TaGe in No. 6 by PBE -> calculated band-gap energy 0.0 eV
ordered Li0.8Na0.2F in No. 139 by HSE06 -> calculated min. direct gap 10.24 eV
ordered Ba0.5Ca0.5TiO3 in No. 123, -1.2% biaxial strain in the (110) plane by rigid-ion Morse (force field) -> ΔE vs. the undeformed cell 3.981 meV/atom, avg. in-plane stress (+ = tension) -4.454 GPa
Sc5GaN6 in No. 123, +1% biaxial strain in the (001) plane by PBEsol -> average volume per atom 11 A^3/atom